{"formula": "hexagonal La2O3", "sg": "P-3m1", "case": "F on O's site next to Sr on La's site, charge +1, spin 1/2, on the O site with 6 La at a mean 2.73 Å, about C1 symmetry, nucleus: Sr with 6 O at 2.38 to 2.83 Å and 1 F at 2.82 Å, part of the defect, 2.83 Å from the atom with the most spin", "xc": "HSE", "remark": "a lower, rearranged state exists; the isotropic part lacks core polarization", "isotropic HFC of ⁸⁷Sr [MHz]": 3.98, "axial part (A∥ − A_iso)/2 of the ⁸⁷Sr hyperfine interaction [MHz]": -0.74}